{"formula": "TiRuRhIn (110) surface", "sg": "F-43m", "case": "4.4 Å film", "xc": "r2SCAN meta-GGA", "E_vac − EF [eV]": 4.61}
{"formula": "HfZrSn (100) surface", "sg": "P4/nmm", "case": "6.1 Å film", "xc": "DFT (PBEsol)", "theoretical band gap Eg [eV]": 0.00}
{"formula": "Co4InS8 (001) surface", "sg": "F-43m", "case": "14.4 Å film", "xc": "PET-OMat-S (machine-learned potential)", "surface energy γ [J/m^2]": 0.36}
{"formula": "Sr2Pt2Al3", "sg": "C2/m", "case": "(100) surface, 4.9 Å film", "xc": "SOGGA", "remark": "doubtful", "average DOS within approximately ±0.2 eV of the Fermi level [states/eV per atom]": 0.569}
{"formula": "La3P2S", "sg": "P-3m1", "xc": "r2SCAN+D4+SOC", "remark": "doubtful", "average DOS within approximately ±0.4 eV of the Fermi level [states/eV per atom]": 0.328}
{"formula": "MgTi2O4", "sg": "R3m", "xc": "BEEF-vdW", "average DOS within approximately ±0.4 eV of the Fermi level [states/eV per atom]": 0.450}
{"formula": "Pt3NiCuAl3", "sg": "R3", "case": "neutral aluminum monovacancy (VAl), 32-atom cell", "xc": "DFT (PBEsol)", "average DOS within approximately ±0.4 eV of the Fermi level [states/eV per atom]": 0.409}
{"formula": "V5MnRu4 (110) surface", "sg": "P4/mmm", "case": "8.3 Å film", "xc": "r2SCAN+rVV10", "E_vac − EF [eV]": 4.82}